According to r2SCAN shifted to the HSE06 gap, CaSbF5 (C2/c) has a zero-frequency electronic refractive index of 1.60, an optical dielectric constant of 2.56, a refractive index at 589 nm of 1.64, a double refraction at long wavelengths of 0.033, an optical anisotropy Δn (589 nm) of 0.061 and a Vd of 22.

At the r²SCAN level, Mn2Co5SnB2 (P4/mbm) shows a nearest-neighbour Co–B distance of 2.01 Å, a nearest-neighbour Mn–B distance of 2.51 Å and a nearest-neighbour Co–Sn distance of 2.52 Å.

According to r²SCAN, Pt5 Sc1 Zn4 (P4/mmm, #123) has a nearest-neighbour Pt–Zn distance of 2.64 Å and a nearest-neighbour Sc–Pt distance of 2.81 Å.

At the r2SCAN+rVV10 level, Cs2 S2 Se1 Si1 (C2/m, #12) shows an EFG Vzz (Si) of -3.36 ×10²¹ V/m², an EFG asymmetry (Si) of 0.79, an EFG Vzz (Se) of 29.9 ×10²¹ V/m² and an EFG asymmetry (Se) of 0.13.

According to r2SCAN+U, Cr1 Ga1 O6 Te1 (P42nm, #102) has an EFG Vzz (Ga) of -1.85 ×10²¹ V/m², an EFG asymmetry (Ga) of 0.68, a magnitude of e²qQ/h at the Ga site of 7.64 MHz, a position of the highest-frequency peak in the gallium NQR spectrum of 4.11 MHz, an EFG Vzz (Cr) of 1.21 ×10²¹ V/m² and an EFG asymmetry (Cr) of 0.24.

According to r2SCAN+rVV10 shifted to the HSE06 gap, InAl2Sb3 (Cc) has a zero-frequency electronic refractive index of 3.29, an optical dielectric constant of 10.8, a refractive index at 589 nm of 4.06, a double refraction at long wavelengths of 0.022, an optical anisotropy Δn (589 nm) of 0.057 and a photon energy hν at the 1 per micron onset of direct absorption of 1.77 eV.

According to r2SCAN+rVV10, C15H13FO3S (P-1, #2) has a formation energy from the elements of -0.24 eV atom⁻¹.

At the r2SCAN+U level, Li4MnRhO6 (C2) shows an electron effective mass of 6.40 m0.

At the r2SCAN+rVV10 level, C3H4KN3O4 (C2/m) shows an effective electron mass at 25° to the [101] direction of 2.1 m0, a [10−1]-direction electron mass of 13 m0 and an effective electron mass in the b direction of 16 m0.

At the r2SCAN+rVV10 level, Au1 Cs1 S1 (Cmcm, #63) shows a nearest-neighbour Au–S distance of 2.32 Å and a nearest-neighbour Cs–S distance of 3.51 Å.

At the r²SCAN level, Li10N3I (P-6m2) shows a calculated Eg^dir of 2.18 eV and a calculated Eg (with SOC) of 1.90 eV.

At the r²SCAN level, Cu4 Ga4 La3 (Immm, #71) shows an intensity reflection coefficient at 450 nm of 43 %, an intensity reflection coefficient at 550 nm of 46 %, an intensity reflection coefficient at 633 nm of 53 % and an intensity reflection coefficient at 650 nm of 56 %.

According to r²SCAN, Mo1 V1 W2 (F-43m, #216) has an average Bader volume of V of 10.2 Å3, an average Bader volume of W of 17.3 Å3 and an average Bader volume of Mo of 15.8 Å3.

According to r²SCAN, V9Ga2Sn (Pmmm) has a number of 3d electrons per vanadium atom in filled states of 4.0, a DOS-weighted average of E − EF over occupied V 3d states of -1.52 eV, a number of 4s electrons per gallium atom in filled states of 1.2, a DOS-weighted average of E − EF over occupied Ga 4s states of -7.22 eV, a number of 4p electrons per gallium atom in filled states of 2.8 and a DOS-weighted average of E − EF over occupied Ga 4p states of -2.81 eV.

According to r2SCAN+rVV10, C15H15F2N3O4S (P-1, #2) has a nearest-neighbour O–S distance of 1.52 Å.

According to r2SCAN+rVV10 shifted to the HSE06 gap, Bi2 Ge1 Te4 (R-3m, #166) has a calculated absorption onset energy minus bandgap of 0.08 eV, a photon energy hν at the 10 per micron onset of direct absorption of 1.37 eV, a direct absorption coefficient at 589 nm of 130 per μm and an ideal PCE at 0.5 μm absorber thickness (direct transitions only) of 29.4 %.